Computed values

Formula  Space group  System  measured  Theory  Computed energy band gap [eV]
Mo-Ir-Al compound Mo6IrAl  Pm-3  -  -  DFT (LDA)  0.0
SnGe  P3m1  at 4.5 GPa  -  DFT-HSE06  0.0
Cu3S3SeTa  R3m  -  -  evGW0@r2SCAN  2.9
potassium barium strontium iodide K2BaSrI6  R3  -1% isotropic strain within the (0001) plane  -  LAK  4.6
Y2Au2Ga  Cmmm  -  -  DFT (LDA)  0.0
HTeTl  P-1  -  -  PBE0-1/3+SOC  0.8
rubidium magnesium cadmium arsenide Rb2MgCdAs2  P-4m2  -  -  DFT-HSE06  1.2
Cu2ZnSnS4  I-4  -  -  HSE12s  1.7
Sc3BiSbTe  C2/c  -  -  DFT-HSE06  0.0
BaSrMgB2S6  Cm  -  -  DFT-HSE06  2.6
Cd5S3Te2  Imm2  -  CdS0.6Te0.4 (alloy): optical gap = 1.54 eV (film, direct allowed transition, Tauc plot)  DFT-PBEsol  0.2
MgCu4Te2Se3  P1  -  -  DFT-PBEsol  0.0
InGa2Al3As4Sb2  Cm  -3% uniaxial strain along [100]  -  TASK  1.0
H3IS  R3m  -  -  HSE06+D3  4.9
Al5P3Sb2  R3m  -  -  r2SCAN50  2.7
BSiTa2  P6_3/mmc  lattice fixed to that of Ta2GaB  -  DFT-HSE06  0.0
Y-Ag-Au-In compound Y2AgAu3In2  P-4m2  -  -  DFT-HSE06  0.0
AlBCu2Se4  I-4  -  -  DFT-HSE06  2.6
zinc-blende GeC  F-43m  -  -  DFT-HSE06  2.4
NiS2  Pnnm  -  NiS2 (Pa-3): band gap = 0.27 eV  PBEsol+DMFT  0.0
Sr-Zn compound Sr4Zn  Pm-3m  lattice fixed to that of Sr4Ag  -  DFT-r2SCAN  0.0
O4SiZn2  Cmmm  -  O4SiZn2 (willemite, R-3): band gap = 5.4 eV  CAM-B3LYP  7.1
HgSeTe2Zn2  Imm2  -  -  DFT-HSE06  1.1
hR24-B3W  -  -  -  DFT (LDA)  0.0